## quartz (silica) (space group P3221), Au_{i}, charge +2, spin 1/2, about C2 symmetry, nucleus: Si with 4 O at 1.59 to 1.66 Å, 3.33 Å from the atom with the most spin, mean of 2 alike
HSE results
remark: the isotropic part lacks core polarization
smallest-magnitude principal value of the ²⁹Si hyperfine tensor: 2.43 MHz
²⁹Si A-tensor principal component of second-largest magnitude: 3.19 MHz
²⁹Si A-tensor eigenvalue of greatest magnitude: 3.44 MHz

## ruthenium aluminide (space group Pm-3m), Au_{Ru}, rich limits from the elemental reference phases or the onset of spontaneous vacancy formation, neglecting secondary compound phases
PBEsol on r2SCAN geometries results
remark: not checked against measurements
E_sol(Au), Ru-rich, μ_Au = E_bulk(Au): -0.30 eV
E_sol(Au), Al-rich, μ_Au = E_bulk(Au): -1.55 eV